DFT results

Calculations on Au6PtHf2 (C2/m) with DFT (r2SCAN) yield an unscreened free-electron (Drude) plasma energy of 3.65 eV, a lowest of the three principal unscreened plasma energies of 3.06 eV, an energy of the lowest plasmon mode of 11.90 eV, a solar absorptivity of the opaque material of 46 %, a luminous transmittance T_lum for a 10 nm thin film of 23 % and a spectral width of the hyperbolic regime of 0.00 eV.
With DFT (r2SCAN), we obtain for Rh10GeAs4 (R-3m) an unscreened free-electron (Drude) plasma energy of 6.16 eV, a lowest of the three principal unscreened plasma energies of 5.93 eV, an energy of the lowest plasmon mode of 21.82 eV, a solar absorptivity of the opaque material of 40 %, a luminous transmittance T_lum for a 10 nm thin film of 28 % and a spectral width of the hyperbolic regime of 0.00 eV.